{"compound": "F-terminated Si₀.₅Ge₀.₅(100)-(2×1) surface with one F per dimer atom", "system": "etch step (*Ge)SiF3 → *GeF + SiF2(g) (SiF2 leaving; once the site has reacted with 2 F2), Si site, starting bonds (Å): F 1.56, F 1.59, F 1.59, Ge 2.36, cell 1.22 nm²", "method": "r2SCAN+rVV10", "remark": "one random arrangement of the alloy; other bonds change too; the saddle covers only part of the step; the saddle may be that of another motion", "zero-point energy correction to the barrier height [eV]": -0.07}
{"compound": "added Au atom in a-Si:H (H content 10 at.%)", "system": "q = -1, midgap Fermi level, mean over the most stable site in each supercell", "method": "DD-PBE0 on r2SCAN geometries", "remark": "not checked against measurements; a learned potential made the glass", "E_sol vs. isolated Au atom [eV]": -3.41}
{"compound": "solid-to-gas transition of NbOCl₃", "system": "chain structure, P4̄21m, Z = 4 (primitive cell)", "method": "rev-vdW-DF2", "remark": "this method missed its lab check on differences between like compounds; probably too high, as the crystal has no thermal expansion or disorder; the crystal's vibrations may need more k-points", "S_gas − S_solid at 298 K and 1 bar [J/(mol K)]": 203}
{"compound": "Mo-site Os in free-standing 2H-MoTe₂ single layer", "method": "HSE", "remark": "such sites, shapes and spins missed their lab check", "d(Os–Te) to the nearest neighbour at q = 0 [Å]": 2.59, "atomic charge of Os by Bader partitioning, total charge 0 [e]": -0.30, "d(Os–Te) to the nearest neighbour at q = -1 [Å]": 2.59, "atomic charge of Os by Bader partitioning, total charge -1 [e]": -0.29}
{"compound": "alpha-Al₂O₃", "space_group": "R3̄c, rhombohedral", "system": "W interstitial, each chemical potential set to the energy per atom of the pure element", "method": "r2SCAN with HSE06 band edges", "remark": "a lower state may be missing; an unsure finite-size correction; the guest may have taken a host atom's site; not checked against measurements", "defect formation energy with E_F halfway between the VBM and CBM [eV]": 9.75, "most stable charge state with the Fermi level at midgap [e]": 3}
{"compound": "Ga on free-standing 1L h-BN with a V_B whose 3 under-coordinated rim atoms are replaced by O", "method": "rev-vdW-DF2 on r2SCAN+rVV10 geometries", "remark": "not checked against measurements", "barrier to cross the sheet from its landing position [eV]": 3.31}
{"compound": "wurtzite ZnO(0001) surface hydroxylated with 5.6 OH/nm² at bridging sites", "system": "reaction O-H* + RuO4 → O-RuO3(OH)*, cell footprint 1.08 nm², gas pressure set to 10 Pa", "method": "transition-state theory on HSE06-D3(BJ)//r2SCAN+rVV10", "remark": "r2SCAN+rVV10 missed its lab check on sticking probabilities; a higher saddle may lie on the way; its electronic state is in doubt; other bonds change too; the path was followed in a higher electronic state; the polar slab has an unscreened field", "log10 of the reverse rate constant in s⁻¹ at 250 °C": 9.0}
{"compound": "saturated AlN(101̄0) with one Al–OH bond per topmost Al and one N–H bond per topmost N", "system": "band of the antisymmetric Al-N stretch of NH bonded to three Al (mixed with the skeletal bend at NH bonded to three Al; skeletal bend at Al bonded to three N and O; 9 modes per cell), cell area 0.9 nm²", "method": "r2SCAN+rVV10", "remark": "not checked against measurements", "out-of-plane IR intensity per cell [km/mol]": 2.0}
{"compound": "phosphosilicate glass with one P to eight Si (modelled as Si32P4O74)", "system": "one Kr atom, at one cell's bottleneck, centred 2.84 Å from the nearest atom of the undisturbed glass, closest contact Kr to O 3.00 Å", "method": "PBE0-D3(BJ) on r2SCAN+rVV10 geometries", "remark": "not checked against measurements; the glass is a bond-switching model; bonds of the glass change; the gas only turns or shifts at the saddle; counted from a lower form of the glass", "permeation barrier (highest point on the lowest-barrier path through the glass, relative to the free gas) [eV]": 1.54, "diffusion barrier (highest point on the lowest-barrier path through the glass, relative to the lowest-energy site) [eV]": 1.72}
{"compound": "Ni(dmap) adsorbed on Ni/Si-terminated NiSi(111)", "system": "dmap: 1-dimethylamino-2-propoxide", "method": "rev-vdW-DF2", "shortest Ni–Si bond length between adsorbate and surface [Å]": 2.27, "shortest Ni_ads–Ni_surf distance [Å]": 2.52, "shortest O–Si bond length between adsorbate and surface [Å]": 1.68, "longest C–C bond in the adsorbed species [Å]": 1.55, "intramolecular C–O bond length of the adsorbed species [Å]": 1.44, "intramolecular Ni–N bond length of the adsorbed species [Å]": 2.06}
{"compound": "beta-Ga2O3", "space_group": "C2/m", "system": "La on Ga's site, on the 4i site with 6 O neighbours at a mean 2.00 Å", "method": "DD-RSH-CAM", "remark": "this charge state isn't settled", "La–O nearest-neighbour bond length for charge +2 [Å]": 2.22, "displacement of La from the lattice site in charge state +2 [Å]": 0.48, "La–O nearest-neighbour bond length for charge +1 [Å]": 2.26, "displacement of La from the lattice site in charge state +1 [Å]": 0.33, "La–O nearest-neighbour bond length for charge 0 [Å]": 2.24, "displacement of La from the lattice site in charge state 0 [Å]": 0.28}
{"compound": "TiI₄(ads) → TiI₃(ads) + I(ads) on Al-terminated γ-TiAl(110)", "method": "harmonic transition-state theory on optB88-vdW//rev-vdW-DF2", "remark": "the same calculation in rev-vdW-DF2 missed its lab check on barriers; DFT didn't follow the whole path", "log10 k_b (s⁻¹ per site, unit coverages) at 300 °C": -1.0, "log10 of the probability of reaction per surface impingement from the gas at 300 °C": 0.0}